First-principles data

GGA-PBEsol gives a two-dimensional structure of GeP (germanium phosphide) (-0.5% biaxial strain in its plane) a directionally averaged hole effective mass (harmonic mean) of 0.370 m_e, an E_strained − E_unstrained of 0.521 meV per atom and a mean in-plane stress (σxx + σyy)/2 (negative in compression) of -0.507 N/m.